Calculated properties

Compound	Space group	Theory	Result
trigonal TaNaRbCl6	P-31c	r2SCAN+rVV10	zz component of the Rb electric-field-gradient tensor in its principal axis system -1.87 ×10²¹ V/m²; η_Q(Rb) 0.39; absolute value of the nuclear quadrupole coupling constant of rubidium 6.05 MHz; Rb NQR frequency ν_NQR (highest line) 3.10 MHz; zz component of the Na electric-field-gradient tensor in its principal axis system 0.29 ×10²¹ V/m²; η_Q(Na) 0.21
MgZn2-type Na2Cs	-	r2SCAN	zz component of the Cs electric-field-gradient tensor in its principal axis system -0.89 ×10²¹ V/m²; η_Q(Cs) 0.00; absolute value of the nuclear quadrupole coupling constant of cesium 0.074 MHz; Cs NQR frequency ν_NQR (highest line) 0.016 MHz